InGaZnO$_{4}$ (amorphous), Zn atom (bonded to 4 O; 2.51 Å from the defect) at interstitial H (charge -1; as a hydroxyl; nearest metals Zn at 2.4 Å, Zn at 2.5 Å, In at 2.6 Å, Zn at 3.0 Å and Ga at 3.4 Å)
functional: r2SCAN meta-GGA
remark: such values missed their lab check; a learned potential made the glass; metals trap two of the electrons, and in HSE06 such forms are almost never as stable as charge +1
⁶⁷Zn quadrupolar coupling constant C_Q: 31.8 MHz
η (EFG): 0.36